## tetragonal HfAl3 in No. 139, isolated [100] nanowire with a diameter of 0.62 nm, made, tI8 D0₂₂ lattice, 7 atoms per period along the axis, as Al5Hf2
DFT (r2SCAN) results
fraction of bulk bonds broken in the ideal cut (bond cutoff 3.33 Å): 48 %
fraction of undercoordinated atoms in the ideal bulk-cut structure: 100 %

## cubic Co in No. 225, isolated [110] nanowire with a diameter of 0.87 nm, made, periodic cell containing 14 atoms
DFT-PBEsol results
fraction of bulk bonds broken in the ideal cut (bond cutoff 2.94 Å): 25 %
fraction of undercoordinated atoms in the ideal bulk-cut structure: 71 %